Computed values

fluorinated monoclinic HfO2(001), with 7.6 bridging F per nm², surface Hf atom (bonded to 4 O and 2 F, and to F of the adsorbate; 1.0 Å below the adsorbate-free surface's top heavy atom) beside intact adsorbed BF3, coverage 0.95 per nm²; HSE06 ΔSCF on r2SCAN+rVV10 geometries (remark: its lab check passed, but had no case like this; one of several forms of this termination; the surface is metastable, as it has a lower form; its calibration, in a metal, may not carry over; less sure for a transition metal in a compound); core-level Hf 4f7/2 binding energy (from the vacuum level of the adsorbate-free surface, calibrated to one measured line) 22.90 eV
clean (110) surface of molybdenum, Hf atom (bonded to O, H and 11 C, and to Mo of the surface) of intact adsorbed Hf(MeCp)2Me(OMe), at a coverage of 0.65/nm²; PBEsol ΔSCF on r2SCAN+rVV10 geometries (remark: its lab check passed, but had no case like this; partly dissociated, with a bond stretched by over 18%; its calibration, in a metal, may not carry over; at best metastable, as a reacted form is lower; less sure for a transition metal in a compound); core-level Hf 4f7/2 binding energy (from the Fermi level, calibrated to one measured line) 16.10 eV
clean (111) surface of copper, Hf atom (bonded to 4 O, and to 2 Cu of the surface) of intact adsorbed Hf(OtBu)4, at a coverage of 0.67/nm²; RPBE ΔSCF on r2SCAN+rVV10 geometries (remark: its lab check passed, but had no case like this; its calibration, in a metal, may not carry over; less sure for a transition metal in a compound); core-level Hf 4f7/2 binding energy (from the Fermi level, calibrated to one measured line) 15.83 eV
α-cristobalite-type SiO2(101) with a surface OCH3 concentration of 4.9 × 10¹⁸ m⁻², Hf atom (bonded to 4 Cl, and to 2 O of the surface) of intact adsorbed HfCl4, at a coverage of 0.61/nm²; r2SCAN ΔSCF on r2SCAN+rVV10 geometries (remark: its lab check passed, but had no case like this; its calibration, in a metal, may not carry over; less sure for a transition metal in a compound); core-level Hf 4f7/2 binding energy (from the vacuum level of the adsorbate-free surface, calibrated to one measured line) 22.03 eV
hydroxylated bixbyite In2O3(111) surface with 3.4 bridging OH groups per nm², Hf atom (in C8H25HfN4; bonded to 4 N, and to 2 O of the surface) of reacted Hf(NMe2)4 (turned into C8H25HfN4 (with H from the slab, on In and O)), at a coverage of 0.56/nm²; HSE06 ΔSCF on r2SCAN+rVV10 geometries (remark: its lab check passed, but had no case like this; its calibration, in a metal, may not carry over; other products may be lower; less sure for a transition metal in a compound); core-level Hf 4f7/2 binding energy (from the vacuum level of the adsorbate-free surface, calibrated to one measured line) 20.01 eV
Ge(100)(2×1) with 0.5 ML SH and 0.5 ML H paired on each dimer, with SH confined to one side of the row, Hf atom (in C6H18HfN3; bonded to 3 N, and to S of the surface) of the adsorbed product of the step S-H* + Hf(NMe2)4 → S-Hf(NMe2)3* + HNMe2, at a coverage of 0.78/nm²; PBEsol ΔSCF on r2SCAN+rVV10 geometries (remark: its lab check passed, but had no case like this; its calibration, in a metal, may not carry over; the product may have lower forms; less sure for a transition metal in a compound); core-level Hf 4f7/2 binding energy (from the vacuum level of the adsorbate-free surface, calibrated to one measured line) 19.90 eV
clean InAs(110) surface, Hf atom (in C6H18HfN3; bonded to 3 N, and to As of the surface) of the adsorbed product of the step Hf(NMe2)4 → Hf(NMe2)3* + NMe2*, at a coverage of 0.64/nm²; HSE06 ΔSCF on r2SCAN+rVV10 geometries (remark: its lab check passed, but had no case like this; its calibration, in a metal, may not carry over; the product may have lower forms; less sure for a transition metal in a compound); core-level Hf 4f7/2 binding energy (from the vacuum level of the adsorbate-free surface, calibrated to one measured line) 20.10 eV
hydroxylated wurtzite ZnO(0001) with a bridging OH density of 5.6 × 10¹⁴ cm⁻², Hf atom (bonded to 3 N and C, and to 2 O of the surface) of intact adsorbed HfCp(NMe2)3, at a coverage of 0.92/nm²; PBEsol ΔSCF on r2SCAN+rVV10 geometries (remark: its lab check passed, but had no case like this; the slab has an unscreened polarization field; partly dissociated, with a bond stretched by over 18%; the slab's own field lowers the top's lines by roughly 0.2 eV against the substrate's; its calibration, in a metal, may not carry over; a bond of the surface opens; less sure for a transition metal in a compound); core-level Hf 4f7/2 binding energy (from the vacuum level of the adsorbate-free surface, calibrated to one measured line) 18.02 eV